Computed values

Compound  Symmetry  Functional  Magnetization M [Bohr magnetons per atom]
Nb3Rh7  C2/m  r2SCAN+rVV10  0.00
ScTaB4  Immm  r2SCAN+rVV10  0.00
Y4Pt3Ga  Pmm2  r²SCAN  0.00
Sc9Al3O2  P-3m1  r²SCAN  0.26
In2ZrSe3  P2_1/m  r2SCAN+rVV10  0.00
zirconium germanate (ZrGeO4)  I4_1/a  HSE  0.00
Cu2ZnSiTeS3  P1  r2SCAN+rVV10  0.00
Rb2Au17  R-3m  r²SCAN  0.00